crystal; symmetry; system; functional; result; experimental value
tetragonal Tl2GeTe5; I4/mcm; no spin; r2SCAN+rVV10; "ρ 7.16 g/cc; E_coh per atom 2.84 eV per atom; DOS at the Fermi level 0.058 per eV per atom"; Tl2GeTe5 (tetragonal, P4/mbm): density = 7.34 g/cm³ (X-ray density)
orthorhombic AlSeCl; Pnnm; gap: G0W0, wavelength: 589, thickness: 500; an independent-particle absorption spectrum (r2SCAN+rVV10, shifted to G0W0's gap); "computed blueshift of the optical absorption onset from the electronic band gap 0.33 eV; index of refraction at 589 nm 1.96; optical birefringence at 589 nm 0.089"; -
Ni4O5; I4/m; -; DFT (r2SCAN); computed bandgap 0.00 eV; -
hexagonal LuAgAl; P-62m; -; DFT (r2SCAN); "energy relative to the most stable decomposition products 18 meV atom⁻¹; E_coh per atom 4.01 eV per atom; DOS at the Fermi level 0.53 per eV per atom"; -
monoclinic MnMo2O4; P2; -; DFT (r2SCAN); heat of formation -1.83 eV per atom; -
rhombohedral CsClO3 (cesium chlorate); R3m; -; r2SCAN0; computed bandgap 8.23 eV; -
tetragonal CsFeCl4 (cesium tetrachloroferrate(III)); I4_1/a; -; DFT (PBE); net magnetic moment μ 0.00 μB per atom; -
TaNb3Be2B2; Pmm2; -; DFT (r2SCAN); net magnetic moment μ 0.00 μB per atom; -
Mn2O3; C2/c; -; r2SCAN+rVV10; computed minimum vertical gap between the valence and conduction bands 0.61 eV; Mn2O3 (ζ, perovskite, P-1): band gap = 0.45 eV (direct)
KLi2P; Fm-3m; -; G0W0@r2SCAN; computed direct–fundamental quasiparticle gap difference (G₀W₀, electron–hole interaction neglected) 0.12 eV; -
trigonal Eu2Be3SiP2; P3m1; -; DFT (r2SCAN); "shear modulus G 57 GPa; Young's modulus 136 GPa"; -
tetragonal KVMoF6; P4mm; -; r2SCAN+U+rVV10; ρ 3.54 g/cc; -
LiMn4AlAs4; I-42m; -; DFT (r2SCAN); cell volume per atom 20.6 Å^3/atom; -
tetragonal NaGaGeSe4; I-4; -; HSEsol; net magnetic moment μ 0.00 μB per atom; -
hexagonal LiBC (lithium borocarbide); P6_3/mmc; -; hybrid DFT (HSE06); net magnetic moment μ 0.00 μB per atom; -
BaB2O3F2; P21; -; DFT (PBE); cell volume per atom 11.3 Å^3/atom; -